Within PBEsol ΔSCF on r2SCAN+rVV10 geometries, an O atom (bonded to O, and to Ga of the surface) of intact adsorbed O3 on amorphous InGaZnO4 with 6.9 OH per nm² (coverage 0.86 per nm²) (remark: not checked against measurements; one small patch, and a learned potential made the glass; the surface is metastable, as it has a lower form; a bond of the surface opens) is found to have an O 1s binding energy shift relative to O bonded to O in gas-phase O3 of -5.21 eV.